Simulation summary

| Formula | System | Theory | Isotropic ¹⁷O hyperfine coupling a [MHz] | Axial ¹⁷O hyperfine coupling b (A∥ = a + 2b) [MHz] | Quadrupole coupling eQVzz/h of ¹⁷O [MHz] | Net spin on the atom (in its Voronoi cell) [electrons] |
|---|---|---|---|---|---|---|
| alpha-quartz silicon dioxide | Re at the Si position, charge 0, spin 1/2, about C2 symmetry, nucleus: O with 2 Si at 1.61 Å, 3.89 Å from the atom with the most spin, mean of 2 alike | DD-PBE0 on HSE06 geometries | -0.41 | -0.27 | -5.58 | 0.001 |